B3LYP-D4/C-PCM with 12 explicit outer waters predicts that the aqueous [Pd(H₂O)₄]²⁺ ion (square planar, singlet) (remark: a structure keeps a stray imaginary mode) has a mean Pd–O(aqua) distance of 2.038 Å, an average hydrogen-bond number ⟨N_HB⟩ (donor: solute, acceptor: outer waters) of 8 and a mean count of accepted hydrogen bonds from outer-sphere water of 2.